{"formula": "hydroxylated wurtzite ZnO(0001) (5.6 bridging OH/nm²)", "case": "butanethiol adsorbed, 1.08 nm² supercell", "xc": "r²SCAN+rVV10", "remark": "includes a rearrangement of the surface; the polar slab has an unscreened field", "closest S···Zn contact, S of the molecule to Zn of the surface [Å]": 2.54, "Bader charge of the adsorbate [e]": 0.05}